DFT results

Task: estimate the r²SCAN result for W2MoGeSi5 in Cm.
Answer: ΔE_f -0.28 eV per atom

Task: estimate the GGA-PBE result for the (001) surface of stishovite (SiO2) in P42/mnm (8.0 Å film).
Answer: electron affinity (EA) 4.06 eV
Experiment gives SiO2 (amorphous) an electron affinity of 0.9 eV (300 K, approximate).

Task: estimate the rigid-ion Morse (force field) result for the Mg5O7Zn2(0 0 1) surface in C2/m, no. 12 (13.2 Å thick film).
Answer: γ_surf 1.57 J m-2

Task: estimate the optB88-vdW result for Al substituting for Sn in SnGe in F-43m (1 in 16) (remark: doubtful).
Answer: electronic density of states near the Fermi level (within about 0.4 eV) 0.119 states/eV per atom

Task: estimate the DFT-LDA result for a neutral H interstitial in TiP-type ZrAs in P63/mmc (32-atom cell, Zr-rich) (remark: doubtful: it includes the strain energy of another functional's geometry).
Answer: ΔE_f 0.31 eV

Q: What does PET-OMat-S (machine-learned potential) give for Cd5Hg2ZnSe8 in Cm?
A: The ΔE_f is -0.52 eV per atom.

Task: estimate the GGA-PBE result for the ordered K0.5Rb0.5Au(1 1 0) surface in Fm-3m, no. 225 (8.7 Å thick film).
Answer: VBM depth below vacuum 3.61 eV

Task: estimate the GGA-PBEsol result for the t-O2Zr(1 0 0) surface (7.2 Å thick film).
Answer: γ_surf 1.11 J m-2
In the lab, O2Zr (tetragonal, P42/nmc) shows a mean surface energy of 0.9 J/m² (powder, nanostructure, surface enthalpy, nanocrystalline, area from XRD crystallite size, oxide melt solution calorimetry).

Q: What does GGA-PBEsol give for the (110) surface of Fe5CoNi4 in P2/m (8.5 Å film)?
A: The electronic density of states near the Fermi level (within about 0.2 eV) is 0.973 states/eV per atom, the spin polarization P close to the Fermi level is -54.95 % and the maximum atom-resolved spin moment is 2.894 μ_B.

Task: estimate the r²SCAN result for a neutral B vacancy (site 4 of 5) in Al3B5N8 in Cm (32-atom cell, from the pure elements) (remark: doubtful).
Answer: ΔE_f 7.26 eV

Q: What does rev-vdW-DF2 give for a sheet of CuSn3O4 in I4mm (2 layers) (remark: doubtful)?
A: The work function φ is 4.94 eV.

Task: estimate the Stillinger-Weber (force field) result for the ordered CdS0.2Te0.8(11-20) surface in R3m, no. 160 (9.2 Å thick film).
Answer: γ_surf 0.59 J m-2

Task: estimate the GGA-PBE result for TaNbC2 in P-6m2.
Answer: electronic density of states near the Fermi level (within about 0.2 eV) 0.413 states/eV per atom and average electron speed at the Fermi level 6.404 10⁵ m/s

Q: What does r²SCAN give for ordered In0.25Al0.75As in Amm2, no. 38?
A: The atomic volume is 24.2 Å³ per atom.

Q: What does GGA-PBE give for Ge substituting for P in wurtzite InP in P6_3mc, no. 186 (dopant: Ge, 5.56%) (remark: doubtful)?
A: The net spin magnetization integrated over the cell is 0.222 μ_B and the maximum atom-resolved spin moment is 0.032 μ_B.

Q: What does GGA-PBE give for the GeP3(10-11) surface in R-3m, no. 166 (10.3 Å thick film)?
A: The work function φ is 4.42 eV.

Task: estimate the PBE+D3(BJ) result for BiBr6Sb in C2, no. 5.
Answer: mean interlayer spacing ⟨d⟩ 6.423 Å

Task: estimate the r²SCAN result for a neutral Si vacancy (site 2 of 2) in HfZrSi2O8 in I-4 (60-atom cell, from the pure elements) (remark: doubtful: it includes the strain energy of another functional's geometry).
Answer: ΔE_f 14.32 eV

Task: estimate the GFN1-xTB (tight binding) result for ordered GaP0.25As0.75 in Amm2, no. 38.
Answer: atomic volume 23.6 Å³ per atom

Q: What does GGA-PBE give for a freestanding sheet of ordered W0.5Mo0.5O3 in Pm, no. 6 (layer count 2) (remark: doubtful)?
A: The VBM depth below vacuum is 7.57 eV.

Q: What does MS2 give for As substituting for Ge (site 4 of 4) in Ge2Si5 in Imm2, no. 44 (site fraction 1/8) (remark: doubtful: it includes the strain energy of another functional's geometry)?
A: The substitution energy is 0.55 eV.

Task: estimate the GGA-PBE result for Sr2TiSnO6 in P4/mmm (remark: doubtful: it includes the strain energy of another functional's geometry).
Answer: ΔE_f -2.67 eV per atom

Q: What does GGA-PBE give for Zr substituting for Ti in Ni4TaTi in F-43m, no. 216 (site fraction 1/4) (remark: doubtful)?
A: The net spin magnetization integrated over the cell is 2.769 μ_B and the maximum atom-resolved spin moment is 0.287 μ_B.

Q: What does GGA-PBEsol give for the 1T-Li2MnO2(0001) surface (15.7 Å thick film)?
A: The γ_surf is 0.47 J m-2.

Q: What does r²SCAN give for O2SZn3 in Cmc2_1, no. 36?
A: The a-axis lattice constant is 10.32 Å, the b is 5.880 Å, the lattice constant c is 5.545 Å, the crystal density is 5.138 g/cm^3, the mean nearest-neighbor separation is 2.042 Å and the smallest interatomic separation is 1.986 Å.

Q: What does SCAN give for GeO6Si2 in C222, no. 21 (remark: doubtful: it includes the strain energy of another functional's geometry)?
A: The E_mix (ref. SiO2 and GeO2, both P6222) is 4.613 meV/atom.

Q: What does GGA-PBEsol give for the neutral Al vacancy (site 1 of 3) in ordered Al0.75Ga0.25P in Cm, no. 8 (32 atoms per supercell) (remark: doubtful: the moment doesn't fit the electron count, so bands are partly filled on this k-mesh)?
A: The net spin magnetization integrated over the cell is 1.152 μ_B and the maximum atom-resolved spin moment is 0.198 μ_B.

Q: What does GGA-PBE give for the (001) surface of W2MoSi6 in C2/m (4.5 Å film)?
A: The γ_surf is 2.37 J m-2.

Task: estimate the PBE0@PBE result for the (10-10) surface of wurtzite CdS in P63mc (10.7 Å film).
Answer: electron affinity (EA) 3.85 eV
In the lab, CdS (P63mc) shows an electron affinity of 4.5 eV (n-type).

Q: What does WC give for the InTe(1 1 0) surface in C2/m, no. 12 (12.4 Å thick film)?
A: The VBM depth below vacuum is 4.99 eV.

Q: What does GGA-PBEsol give for a neutral Cu interstitial in SnSi3 in R3m (28-atom cell, Si-rich)?
A: The ΔE_f is 1.14 eV.

Task: estimate the SevenNet-l3i5 (machine-learned potential) result for the GeSi2(11-20) surface in P3m1, no. 156 (film thickness: 5.8 Å, termination: H).
Answer: surface formation energy with respect to the bulk and H2 molecules 0.229 J m-2